DFT results

We ran HSE on CsMnTe2 (cesium manganese telluride) (I-4m2) and found that its calculated band-gap energy is 0.00 eV.
As measured, TiGe2 (Fddd) has a band gap of 0 eV (metallic, no gap). When C54 TiGe2 (Fddd) (no spin) is calculated with r²SCAN, the calculated band-gap energy is 0.00 eV.
We ran r²SCAN+rVV10 on BaCa2P2 (barium calcium phosphide) (P-3m1) and found that its calculated band-gap energy is 1.76 eV.
We ran r²SCAN+rVV10 on Ca2PbTe3 (calcium lead telluride) (Immm) and found that its calculated band-gap energy is 1.98 eV.
We ran an optimally tuned hybrid with spin-orbit coupling on Cu2P4S11 (C2) and found that its calculated band-gap energy is 2.94 eV.
We ran HSE on CoAlS3 (cobalt aluminum sulfide) (Pnma) and found that its calculated band-gap energy is 2.44 eV.
When GdSI (Pmmn) is calculated with HSE, the calculated band-gap energy is 3.54 eV.
When Bi2CuCoO6 (P21/c) is calculated with HSE06+D3, the calculated band-gap energy is 1.73 eV.
When BaSnSb2S6 (P21/m) is calculated with r²SCAN, the calculated band-gap energy is 0.63 eV.
When Ca2ScNbO6 (P21/c) is calculated with HSE, the calculated band-gap energy is 4.91 eV.
We ran r²SCAN on LaNiB (lanthanum nickel boride) (I41/acd) and found that its calculated band-gap energy is 0.00 eV.
We ran HSE on Li2Mn2GeO5 (Cm) and found that its calculated band-gap energy is 2.13 eV.
When TiTa2N3 (titanium tantalum nitride) (R-3m) is calculated with r²SCAN, the calculated band-gap energy is 0.00 eV.
We ran DD-r²SCANH with spin-orbit coupling on Ba3Sb2 (Pnma) and found that its calculated band-gap energy is 1.22 eV.
Measurements on YMnO3 (P63cm) find an optical gap of 1.28 eV (hexagonal, single crystal, 298 K, absorption edge). We ran HSE on YMnO3 (P63cm) and found that its calculated band-gap energy is 2.62 eV.
When SrMn2ScAsO3 (I4mm) is calculated with HSE, the calculated band-gap energy is 3.02 eV.
We ran r²SCAN on YMn2SnSi (yttrium manganese tin silicide) (I4mm) and found that its calculated band-gap energy is 0.00 eV.
We ran r²SCAN on Ni4AlS4 (nickel aluminum sulfide) (P-43m) and found that its calculated band-gap energy is 0.00 eV.
We ran HSE on Be3Zn3P4 (beryllium zinc phosphide) (P-43m) and found that its calculated band-gap energy is 0.42 eV.
Experimentally, BaCu2S2 (phase not stated) has a band gap of 2.3 eV. We ran HSE on BaCu2S2 (barium copper sulfide) (I41/amd) and found that its calculated band-gap energy is 2.71 eV.
We ran HSE on Fe2CH4S3 (Cmcm) and found that its calculated band-gap energy is 1.79 eV.
We ran HSE on RaSnF6 (F-43m) and found that its calculated band-gap energy is 7.97 eV.
Experiment gives ZnAl2S4 (layered hexagonal) a band gap of 4.36 eV. When zinc thioaluminate (Cmc21) is calculated with DD-r²SCANH with spin-orbit coupling, the calculated band-gap energy is 4.09 eV.
Experimentally, PtSi (Pnma) has a band gap of 0 eV (B31, a metal, no gap). We ran r²SCAN on orthorhombic platinum silicide (Pnma) and found that its calculated band-gap energy is 0.00 eV.
We ran HSE on Al2BiAs (I-42d) and found that its calculated band-gap energy is 1.40 eV.
When barium dimolybdate (P21/c) is calculated with r²SCAN, the calculated band-gap energy is 3.18 eV.
We ran G0W0 with spin-orbit coupling on sodium tetratungstate (P-1) and found that its calculated band-gap energy is 4.84 eV.
We ran r²SCANh on TiTa2ON4 (Pmma) and found that its calculated band-gap energy is 2.00 eV.
When tellurium disulfide (P-3m1) (no spin) is calculated with r²SCAN+rVV10, the calculated band-gap energy is 0.37 eV.
We ran HSE on corundum-type Mg4Ta2O9 (P-3c1) and found that its calculated band-gap energy is 5.98 eV.
When ZnGaPO (P21) is calculated with r²SCAN+rVV10, the calculated band-gap energy is 0.00 eV.
When Hf2SiO6 (P-1) is calculated with r²SCAN, the calculated band-gap energy is 5.35 eV.